W2BiNaSe8 [C2/m, No. 12] was studied in PBEsol, where its mean atomic volume equals 25 Å³/atom. SbNS2F6 [C2/m, No. 12] (at 4 GPa) was studied in HSE06+D3, where its calculated minimum direct band gap equals 3.398 eV. IrNi5 [C2/m] (+0.8% uniaxial strain along [001]) was studied in PET-OMat-S (machine-learned potential), where its total energy per atom referenced to zero strain equals 0.558 meV atom⁻¹ and its axial stress under uniaxial loading (tensile positive) equals 1.954 GPa. Ni3Ru4 [I4/mmm, No. 139] was studied in PBEsol, where its ΔHf equals 0.1 eV atom⁻¹. LiNaFr2Te2 [P-4m2, No. 115] was studied in PBEsol, where its average electron effective mass equals 0.18 m_0. Co4FeMn3 [P4/mmm, No. 123] was studied in rVV10, where its elastic stiffness coefficient c13 equals 141.3 GPa, its elastic stiffness coefficient c33 equals 297.9 GPa, its elastic stiffness coefficient c44 equals 128.9 GPa, its largest single-site spin moment (m_max) equals 2.868 Bohr magnetons, its magnetocrystalline anisotropy K per atom (K > 0 for an easy axis) equals 0.000 meV atom⁻¹ and its magnetocrystalline anisotropy energy per unit volume (positive values favor an easy axis) equals -0.005 MJ/m³. Nb2MoWS6Se2 [P1] (-3% biaxial strain in the (001) plane) was studied in r2SCAN+D3(BJ), where its average in-plane stress (σxx + σyy)/2 (tensile > 0) equals -4.842 GPa. Within HSE06, PbNiAg2O4 [P2/m, No. 10] (remark: not the ground state) is found to have a mean atomic volume of 14 Å³/atom. Within PBEsol, Fe2UP2 [P4/nmm, No. 129] (remark: doubtful) is found to have a density of electronic states g(E) within roughly 0.2 eV on either side of the Fermi level of 0.980 states/eV per atom and a DOS spin polarization near EF of 39.73 %. Within PBEsol, BaCrO4 (barium chromate) [I4_1/a, No. 88] is found to have a calculated Eg of 2.5 eV. When BaCrO4 (Pnma) is measured, the band gap is 2.6 eV. NiCo2Ge [P4/mmm, No. 123] was studied in LDA (remark: doubtful: it relaxed to a cell whose proportions differ from the given one's by over 8%), where its ΔHf equals -0.2 eV atom⁻¹. NiCo2PdGe4 [Pm, No. 6] was studied in MACE-MPA-0 (machine-learned potential), where its lowest Γ-point phonon frequency excluding acoustic modes (imaginary reported as negative) equals 91.22 cm-1. Within HSE06, K2AgAuO2 [C2/m] is found to have a mean atomic volume of 28 Å³/atom. Within mBJ, LaSF [P4/nmm] (+1% biaxial strain in the (001) plane) is found to have a hole eff. mass (directional harmonic avg.) of 1.242 m_0. Within PBEsol, SnGe3S2Te2 [R-3m, No. 166] is found to have a mean atomic volume of 23 Å³/atom. Within HSE06+D3(BJ), C6H8Cl4Hg2N2 [P-1, No. 2] is found to have an average electron effective mass of 1.81 m_0.